Computed values

Compound & Symmetry & System & Method & Result & measured \\
\hline
NiIr$_{2}$ & No. 71 & - & r²SCAN & a 2.703 Å; cell length b 3.688 Å; unit-cell edge length c 7.846 Å; mass per unit volume 18.81 g cm⁻³; mean nearest-neighbor separation 2.605 Å; shortest interatomic contact 2.594 Å & - \\
NiY$_{5}$Se$_{4}$ & No. 87 & Br-for-Se substitution (BrSe), 1 in 12 & r²SCAN & a 9.102 Å; unit-cell edge length c 5.792 Å; average distance from the dopant site to its 6 nearest neighbors 3.036 Å; relative change in volume per atom 0.514 % & - \\
In$_{2}$Au$_{3}$PdCa$_{2}$ & No. 156 & Sr-for-Ca substitution (SrCa) (14-fold site), 1 in 8 & r²SCAN & a 4.706 Å; unit-cell edge length c 9.194 Å; average distance from the dopant site to its 14 nearest neighbors 3.317 Å; relative change in volume per atom 1.195 % & - \\
Mg2ZrPt9 & P4/mmm & Pd substituting for Pt (site 1 of 4), 1 in 18 & r²SCAN & a 3.968 Å; unit-cell edge length c 11.81 Å; average distance from the dopant site to its 12 nearest neighbors 2.816 Å; relative change in volume per atom -0.096 % & - \\
Bi$_{2}$ZnSr & No. 139 & - & r²SCAN & a 4.562 Å; unit-cell edge length c 23.05 Å & a = 4.64, c = 21.96 Å (D023) \\
TaAt$_{4}$ & No. 12 & Nb-for-Ta substitution (NbTa), 12.5% Nb & HSE06+D3 & a 13.83 Å; cell length b 7.855 Å; unit-cell edge length c 9.674 Å; average distance from the dopant site to its 7 nearest neighbors 2.932 Å; relative change in volume per atom -0.671 % & - \\
Pd$_{9}$PtNb$_{2}$ & No. 123 & In-for-Pd substitution (InPd) (site 3 of 4), 1 in 18 & r²SCAN & a 3.989 Å; unit-cell edge length c 11.68 Å; average distance from the dopant site to its 12 nearest neighbors 2.799 Å; relative change in volume per atom 1.762 % & - \\
Zr6GaBi2 & P-62m & - & r²SCAN & a 7.711 Å; unit-cell edge length c 3.993 Å & - \\
Au$_{3}$SrSi$_{2}$ & No. 12 & - & r²SCAN & a 16.03 Å; cell length b 4.315 Å; unit-cell edge length c 7.622 Å; mass per unit volume 10.09 g cm⁻³; mean nearest-neighbor separation 2.577 Å; conventional unit cell angle β 113.5 deg & - \\
NiPdPtSc & No. 47 & - & r²SCAN & a 3.785 Å; cell length b 3.929 Å; unit-cell edge length c 3.954 Å & - \\
VMo$_{3}$Te$_{8}$ & No. 44 & - & rVV10 & a 3.608 Å; cell length b 28.03 Å; unit-cell edge length c 6.275 Å & - \\
Y$_{2}$Mg & No. 123 & Ca-for-Y substitution (CaY) (13-fold site), 1 in 16 & r²SCAN & a 3.741 Å; unit-cell edge length c 12.88 Å; average distance from the dopant site to its 13 nearest neighbors 3.626 Å; relative change in volume per atom 0.883 % & - \\